Calculated properties

Within rev-vdW-DF2, MoF₅ on Si-terminated tetragonal MoSi₂(112) with 14.5 preadsorbed F atoms per nm² (in-plane cell area 1.24 nm²) (remark: this method missed its lab check on clean surfaces; the surface itself rearranges; the layer rearranges into a lower form than its reference; an adsorbed state may be short-lived; it may split as it lands; the layer has a lower arrangement that the search missed; may include a further rebuilding of the surface; it binds differently on the clean surface) is found to have a weakening of adsorption relative to the clean surface (positive if weaker) of 2.03 eV.
the attack of aqueous F⁻, accompanied by NH₄⁺, that breaks the Si–Si bond of the Si cluster model SiH(SiH₃)(OH)-SiH₃ (extra explicit H2O: 3, etchant: 1 mol/L, preassociated, mechanism: associative) was studied in r2SCAN-D4/SMD//B3LYP-D4 (remark: this method missed its lab check), where its Gibbs free energy of the reactant complex relative to the separated reactants at 25 °C equals 11.2 kJ/mol, its free energy of the Si–F bond-forming transition state TS1 relative to the isolated reactants at 25 °C equals 40.1 kJ/mol, its free-energy difference at 25 °C (first intermediate, an adduct, minus separated reactants) equals 31.6 kJ/mol, its free energy of the second transition state (Si–Si bond breaking) with respect to the isolated reactants at 25 °C equals 63.9 kJ/mol, its Gibbs energy of the 2nd intermediate with respect to the infinitely separated reactants at 25 °C (bond ruptured, new group attached to the centre) equals 52.2 kJ/mol and its TS3 free energy referenced to the free reactants (H transfer, 25 °C) equals 43.7 kJ/mol.
the product adduct of the vapor-phase abstraction step AlH(CH₃)₂ + O → AlH(CH₂)(CH₃) + OH (S = 1) was studied in PW6B95-D3(BJ)//ωB97X-D3(BJ) (remark: not checked against measurements), where its H(298 K) − ΣH(free reactants, 298 K) equals -228.2 kJ/mol.
Within DFT-r2SCAN, (Ca, Ta) co-doped monoclinic ZrO₂ (P21/c) with 6.25% Ca and 12.5% Ta on the cation sites (fully relaxed, single Zr₂₆Ta₄Ca₂O₆₄ SQS) is found to have a mean static relative permittivity at constant strain of 20.8, a minimum principal value of the static relative permittivity tensor at fixed strain of 16.8, an intermediate principal component of the static permittivity tensor (clamped) of 21.7 and a largest principal static dielectric constant at fixed strain of 23.8.